{"compound": "gas-phase reaction GeF3(OH) → GeF2(OH) + F", "method": "ωB97M(2)//PBE0-D3(BJ)", "enthalpy of bond dissociation at 298 K [kJ/mol]": 522.6}
{"compound": "hydroxylated m-ZrO2(-111) slab carrying 4.5 bridging OH per nm²", "system": "reaction C4H12NSi* + H2 → C4H13NSi + H* at a full inhibitor layer of bis(dimethylamino)dimethylsilane (bound by SiMe2(NMe2)2 + H* → SiC4H12N* + C2H7N; 2.3 per nm²), 1.33 nm² supercell", "method": "rev-vdW-DF2//r2SCAN+rVV10", "remark": "r2SCAN+rVV10 missed its lab check on layers' densities and losses; a higher saddle may lie on the way", "activation barrier from the adsorbed state [eV]": 1.81, "saddle-point energy relative to the isolated reactants [eV]": 1.73}
{"compound": "H2/C54-TiSi2(001), clean surface", "system": "associative (non-dissociative) adsorption at 0.64 nm⁻²", "method": "optB88-vdW", "remark": "the thin slab distorts; the surface is metastable, as it has a lower form", "shortest H_ads–Ti_surf bond distance [angstrom]": 2.06}
{"compound": "dissociative ionization of gaseous AlHBr into AlH + Br⁺ + 2 e⁻ by electron impact", "method": "CCSD(T)//ωB97X-D3(BJ)", "remark": "not checked against measurements", "reaction threshold energy from thermochemistry at 0 K [eV]": 14.58}
{"compound": "the reaction Co(CH3CH(CH3)NCHCHNC(CH3)CH3)(iPr-dad)* → Co(iPr-dad)* + CH3CH(CH3)NCHCHNC(CH3)CH3* on Al/Co-terminated CoAl(110)", "system": "iPr-dad: 1,4-diisopropyl-1,4-diazabutadiene", "method": "optB88-vdW//rev-vdW-DF2", "remark": "the same calculation in rev-vdW-DF2 missed its lab check; the program warned about an electronic state; the barrier may be far too high, as the path may not begin at the reactant's lowest pose", "activation barrier relative to the adsorbed reactant [eV]": 1.37}
{"compound": "ordered Ge0.25Si0.75", "space_group": "P-4m2", "system": "bromine at the germanium position, ordered phase of the alloy", "method": "r2SCAN with HSE06 band edges", "remark": "unreliable, as a larger cell changes the relaxation energy greatly; this method missed its lab check on levels", "Franck-Condon shift dFC for capture of a hole by a center of charge 0 [eV]": 0.28, "avg. phonon energy (h⁺ capture at q = 0) [meV]": 17}
{"compound": "OSG network (SiCOH) of composition Si27C18O45H54 with 1.5 silicon atoms per CH3 group", "system": "reaction Si-CH3 + HBr → Si-Br + CH4 of one molecule with one Si-CH3 bond, single site chosen for a low-energy product: bond length 1.85 Å, Si under attack with 3 O and 1 C neighbors, departing C with 3 H and 1 Si neighbors and angles to the bond of 111°, 111° and 111°", "method": "PBE0-D3(BJ) on r2SCAN+rVV10 geometries", "remark": "the same calculation in r2SCAN+rVV10 missed its lab check on reaction energies; the glass is a bond-switching model", "E(reacted glass) + E(gas-phase by-product) − E(pristine glass) − E(gas-phase reactant) [eV]": -1.09}
{"compound": "hydroxylated β-Ga2O3(010), with 5.8 terminal OH and 5.8 bridging OH per nm², after replacing 5.8 OH per nm² by Br", "system": "reaction OH(surface) + 1/2 Br2(g) → Br(surface) + 1/2 O2(g) + 1/2 H2(g), 1.37 nm² cell", "method": "RPBE//r2SCAN+rVV10", "remark": "not checked against measurements", "mean differential reaction energy over the range from zero to this coverage [eV]": 1.55}
{"compound": "monoclinic HfO2", "space_group": "P2_1/c", "system": "tungsten interstitial, charge +3, spin 1/2, about C1 symmetry, nucleus: O with 1 W at 2.08 Å and 3 Hf at 2.10 to 2.29 Å, 2.08 Å from the atom with the most spin", "method": "hybrid DFT (HSE06)", "isotropic part of the ¹⁷O hyperfine tensor [MHz]": -3.59, "¹⁷O anisotropic HFCC A_aniso (A∥ = A_iso + 2A_aniso) [MHz]": -4.64, "¹⁷O NQCC [MHz]": -3.39, "asymmetry parameter of the electric-field-gradient (EFG) tensor": 0.40, "Voronoi spin population of the atom [electrons]": 0.032, "p contribution to the site's PAW-sphere spin magnetisation [electrons]": 0.012}
{"compound": "aqueous-phase reaction between CH3C(O)OOH and Ge(OH)(GeH3)(SiH3)2 forming CH3COOH and Ge(OH)(SiH3)2(OGeH3)", "system": "in pure water, 1 M undissociated molecules, continuum solvation only", "method": "ωB97M-V/SMD//B3LYP-D4", "remark": "checked against only a few measurements", "reaction free energy at 25 °C [kJ/mol]": -363.6, "electronic reaction energy [kJ/mol]": -368.8}
{"compound": "Ti5Si3", "space_group": "P6_3/mcm", "system": "molybdenum at the silicon position, rich limits from the elemental reference phases or the onset of spontaneous vacancy formation, neglecting secondary compound phases", "method": "RPBE on r2SCAN geometries", "remark": "not checked against measurements", "Mo impurity formation energy in the Ti-rich limit, referenced to bulk Mo [eV]": 0.96, "Mo impurity formation energy in the Si-rich limit, referenced to bulk Mo [eV]": 2.96}
{"compound": "the gas-phase dissociative ionization e⁻ + AsH(NHMe)2 → AsH(NHMe) + NHMe⁺ (rearranged) + 2 e⁻", "method": "r2SCAN-D4//ωB97X-D3(BJ)", "remark": "not checked against measurements", "reaction threshold energy from thermochemistry at 0 K [eV]": 8.53}
{"compound": "adsorbed CHC on Cu(111)", "method": "rev-vdW-DF2", "remark": "this method missed its lab check", "formation energy relative to CH4(g) and H2(g) [eV]": 3.88}
{"compound": "a-Al2O3 on a-SiO2", "system": "O atom (bonded to 3 Al at 1.79 to 1.84 Å; 2.5 Å from the defect's centre; 5.2 Å into the amorphous Al2O3 from the interface) at an O vacancy (charge -2; 4.4 Å into the amorphous Al2O3 from the interface) in a stack", "method": "PBEsol ΔSCF on HSE06 geometries", "remark": "atoms' shifts narrowly missed their lab check; one small model of the interface; includes a wider rearrangement of the stack", "oxygen 1s binding energy minus its average over the interior of the amorphous Al2O3 lacking the defect [eV]": -1.19, "initial-state (IS) core-level shift ΔEIS of O 1s, with the mean binding energy inside the defect-free amorphous Al2O3 taken as zero [eV]": -1.00, "core-hole relaxation contribution to the O 1s chemical shift vs. the defect-free a-Al2O3 interior average [eV]": -0.19}
{"compound": "Si(100)-(2×1) passivated with one H per dimer atom (two per dimer)", "system": "etch step (*Si)2(*SiH)SiH + Br2(g) → (*Si)2SiHBr + *SiHBr (Br2 breaking the Si-Si dimer bond), 1.18 nm² surface cell", "method": "transition-state theory on RPBE//r2SCAN+rVV10", "remark": "r2SCAN+rVV10 missed its lab check on barriers; a lower path may exist", "log10 of the reaction rate per free site (s⁻¹) from the gas at 1 Torr and 25 °C": -7.0, "log10 of the reaction rate per free site (s⁻¹) from the gas at 1 Torr and 250 °C": -3.0, "log10 of the reaction rate per free site (s⁻¹) from the gas at 1 Torr and 600 °C": -0.7}
{"compound": "non-crystalline In–Ga–Zn oxide with [In]:[Ga]:[Zn] = 1:3:6", "system": "O atom (neighbours Ga at 1.88 Å (which has 4 O), Zn at 2.00 Å (3 O), Zn at 2.05 Å (4 O), Zn at 2.38 Å (5 O); 2.46 Å from the defect) at an O vacancy (charge +1; the missing O was bonded to 1 Ga and 3 Zn; nearest metals Zn at 1.7 Å, Zn at 1.9 Å, Zn at 2.2 Å, Zn at 2.9 Å and Ga at 2.9 Å)", "method": "LAK on r2SCAN geometries", "remark": "a learned potential made the glass; this form is never the stable one in HSE06", "Ns↑ − Ns↓ in the atom's PAW sphere [electrons]": 0.004, "p spin population ρp inside the atom's PAW sphere [electrons]": 0.032}
{"compound": "the gas-phase dissociative ionization e⁻ + CF2ICF2I → CF2ICF2 + I⁺ + 2 e⁻", "system": "parent molecule: tetrafluoro-1,2-diiodoethane", "method": "B2GP-PLYP-D3(BJ)//ωB97X-D3(BJ)", "remark": "this method's mean absolute error is over its lab check's limit", "reaction threshold energy from thermochemistry at 0 K [eV]": 12.36}
{"compound": "I loss from SiI3N(C(CH3)(NCH3))(CH3)* to give SiI2N(C(CH3)(NCH3))(CH3)* + I* on the Ru/Si-terminated (110) facet of RuSi (CsCl prototype)", "method": "harmonic transition-state theory on optB88-vdW//rev-vdW-DF2", "remark": "the same calculation in rev-vdW-DF2 missed its lab check on barriers; a lower, chelated state may have been missed", "log10(k1/s⁻¹), forward step, T = 200 °C": 11.5, "log10(k1/s⁻¹), forward step, T = 300 °C": 11.7, "log10(k1/s⁻¹), forward step, T = 400 °C": 11.8}
{"compound": "decomposition of adsorbed Al(CH3)2Cl to adsorbed Al(CH3)Cl and adsorbed CH3 on Al/Sc-terminated Al3Sc(111)", "method": "harmonic transition-state theory on RPBE//rev-vdW-DF2", "log10(k1/s⁻¹), forward step, T = 200 °C": 6.2, "log10(k1/s⁻¹), forward step, T = 300 °C": 7.2, "log10(k1/s⁻¹), forward step, T = 400 °C": 8.0, "lg(k_rev/s⁻¹) at 300 °C, site-normalised, unit coverages": 7.0, "log₁₀ of the surface reaction probability per collision from the gas phase at 300 °C": -5.5}
{"compound": "underdense amorphous InGaZnO4 of density 4.75 g/cm³", "system": "O atom (bonded to 2 Ga and 1 Zn; 2.64 Å from the defect) at interstitial H (charge -1; as H on metal; nearest metals Zn at 1.7 Å, In at 2.2 Å, In at 2.2 Å, Ga at 2.9 Å and In at 3.3 Å)", "method": "DFT (r2SCAN)", "remark": "not checked against measurements; a learned potential made the glass; usually not the lowest form at this charge; includes a lasting rearrangement of the glass; without the cell's charged background, about 0.2 eV higher per unit of positive charge; with the core hole its sign may differ", "initial-state O 1s core-level binding energy shift relative to the O average in the defect-free film [eV]": -0.60, "initial-state ΔBE(O 1s) vs. the same atom without the defect [eV]": -0.20}
{"compound": "dissociation of adsorbed COH into adsorbed CO and H on Ru(10-15)", "method": "r2SCAN+rVV10//rev-vdW-DF2", "remark": "the same calculation in rev-vdW-DF2 missed its lab check", "activation barrier relative to the adsorbed reactant [eV]": 0.42}
{"compound": "gaseous CoCl(NH2)⁻", "system": "triplet, anion of: amidochlorocobalt", "method": "ωB97X-D3(BJ)", "energy of zero-point vibrations [eV]": 0.665, "smallest harmonic wavenumber [cm⁻¹]": 121, "largest harmonic wavenumber [cm⁻¹]": 3580}
{"compound": "interstitial H at the coincidence interface of Al-terminated θ-CuAl2(001) with two sheets of graphene", "system": "one solute in every 1.08 nm², 3:20 surface cells coincident, 15° twist, graphene lattice strained by 3.5% and -0.4%", "method": "rev-vdW-DF2", "remark": "the same calculation in r2SCAN missed its lab check; an idealized interface, with no sites tried inside the graphene", "ΔW_sep per solute atom (Rice-Wang), solute on the CuAl2 fracture surface, negative for embrittlement [eV]": 0.03}
{"compound": "amorphous Si40O40N18C10H14 cell representing SiOCN with 11 at.% H", "system": "one NO molecule, most stable site in a single supercell, center 2.82 Å from the nearest unperturbed host atom, shortest guest–host distance d(O–H) = 2.72 Å", "method": "r2SCAN on r2SCAN+rVV10 geometries", "remark": "not checked against measurements; the glass is a bond-switching model; the search can miss sites where the gas takes an electron or reacts", "E(host + dissolved gas) − E(host) − E(free gas) [eV]": -0.12}
{"compound": "N_O defect in a-In-Ga-Zn-O with a cation ratio of In:Ga:Zn = 1:1:2", "system": "O site, original bond lengths In–O 2.04 Å, Zn–O 2.07 Å, Zn–O 2.10 Å, In–O 2.17 Å", "method": "DD-PBE0", "remark": "a learned potential made the glass; not checked against measurements, and a related check on crystals missed; a single hole may be bound too weakly; one site in one model", "transition level ε(0/+) measured down from the CBM [eV]": 1.07, "transition level ε(-/0) measured down from the CBM [eV]": 1.43, "transition level ε(0/+) measured from the VBM [eV]": 2.43, "transition level ε(-/0) measured from the VBM [eV]": 2.07}
{"compound": "amorphous In-Ga-Zn oxide (In:Ga:Zn = 1:2:1)", "system": "O atom (neighbours Ga at 1.86 Å (which has 5 O), In at 2.08 Å (5 O), In at 2.08 Å (5 O)), defect-free, quenched sample 2", "method": "r2SCAN ΔSCF", "remark": "not checked against measurements; a learned potential made the glass", "O 1s chemical shift in binding energy, referenced to the average of all O sites in the defect-free film [eV]": -0.39}
{"compound": "electron-induced dipolar dissociation of gaseous SnOI2 into O⁻ and rearranged SnI2⁺", "method": "B2GP-PLYP-D3(BJ)//ωB97X-D3(BJ)", "remark": "not checked against measurements", "reaction threshold energy from thermochemistry at 0 K [eV]": 9.83}
{"compound": "dissociative attachment process e + AlH(AsH3) → H + Al(AsH3)⁻ in the gas phase", "method": "CCSD(T)//ωB97X-D3(BJ)", "remark": "not checked against measurements; the neutral has a lower form", "reaction threshold energy from thermochemistry at 0 K [eV]": 2.49}
{"compound": "neutral Mg atom interacting with a neutral Nb atom in vacuum", "system": "CM-frame energies, classical scattering off the repulsive wall of the lowest electronic state found", "method": "scalar-relativistic CCSD(T)", "remark": "not checked against measurements", "diffusion cross section at 100 eV [Å²]": 3.71}
{"compound": "diamond (C)", "system": "substitutional calcium dopant, charge state -1, 1 unpaired electron, free-carrier scattering neglected", "method": "HSE06 (partly with r2SCAN force constants) + T-matrix and Boltzmann transport", "remark": "the same calculation in r2SCAN missed its lab check on dopants that give free carriers; leaves out scattering by the defect's spin or reorientation; from a small supercell, whose images affect the defect strongly", "threshold defect concentration (10% decrease in lattice thermal conductivity κ_lat, 300 K) [cm⁻³]": 1.1e+18, "threshold defect concentration (50% decrease in lattice thermal conductivity κ_lat, 300 K) [cm⁻³]": 1.6e+19}
{"compound": "a shorted capacitor of tetragonal (P4mm) BaTiO3 (001) between Al(001) electrodes", "system": "17 cation planes thick, ending in BaO, fcc Al strained to fit the film, abrupt single-domain model", "method": "HSE06 band edges on the r2SCAN+rVV10 line-up", "remark": "this method missed its lab check; an electrode reconstructed; sensitive to spin; carriers spilled into the film in r2SCAN+rVV10, so barriers and fields reflect a pinned band edge, not the interface; rough, as the potential in the film isn't linear", "electron Schottky barrier height with polarization pointing away from the interface [eV]": 0.01, "electron injection barrier at the electrode to which the polarization points [eV]": -0.01, "depth of the valence-band maximum below the electrode Fermi level (P away from the interface) [eV]": 3.27, "p-type SBH (polarization into the interface) [eV]": 3.29}
{"compound": "non-crystalline In–Ga–Zn oxide with [In]:[Ga]:[Zn] = 4:1:1", "system": "O atom (bonded to 2 In and 2 Ga; to 1 In, 2 Ga and 1 Zn without the defect; 2.62 Å from the defect) at interstitial H (charge -1; as H on metal; nearest metals Zn at 1.7 Å, Ga at 1.7 Å, Zn at 2.3 Å, Zn at 2.7 Å and Ga at 3.1 Å)", "method": "LAK on r2SCAN geometries", "remark": "such values missed their lab check; a learned potential made the glass; usually not the lowest form at this charge", "¹⁷O NMR quadrupolar coupling parameter C_Q [MHz]": 2.87}